Calculations on H2 adsorbed on methylated amorphous SiO2 (a model of SiOCH), with 2.8 Si-CH3 and 1.4 OH per nm², carrying the product of O-H* + Mo(C6H6)2 → O-Mo(C6H6)(C6H6·H)* (supercell area of 1.45 nm²) with optB88-vdW//r2SCAN+rVV10 (remark: not checked against measurements; one patch of a glass that a learned potential made; the slab may have a lower form) yield an adsorption energy for molecular (undissociated) adsorption, negative if favourable of -0.09 eV.
With rev-vdW-DF2//r2SCAN+rVV10, we obtain for the reaction O-H* + ZrCl4 → O-ZrCl3* + HCl at a full inhibitor layer of (dimethylamino)trimethylsilane (bound by SiMe3(NMe2) + H* → SiC3H9* + C2H7N; 2.5 per nm²) on amorphous HfO2 with 6.7 OH per nm² (1.19 nm² cell) (remark: not checked against measurements; one patch of a glass that a learned potential made) a ΔE‡ relative to the separated reactants of 0.03 eV, a ΔE‡ (from the adsorbed state) of 0.81 eV, a change in transition-state energy on inhibition, inhibited minus uninhibited, most favourable site on each surface of 1.35 eV, a final-state energy with products adsorbed, relative to reactants at infinite separation of -0.23 eV and a ΔE_r for non-interacting reactants going to non-interacting products of -0.07 eV.